Calculated properties

According to rSCAN, HfSi<sub>3</sub>C<sub>2</sub>Ge<sub>2</sub> (space group P3m1) (at 6 GPa) has a density of states within about 0.2 eV of the Fermi level of 0.363 states/eV per atom. According to DFT (PBE), InN (space group P-6m2) has a density of states within about 0.2 eV of the Fermi level of 0.181 states/eV per atom, a mean Fermi velocity of 4.003 10⁵ m/s and an energy relative to the wurtzite structure of 573.3 meV/atom.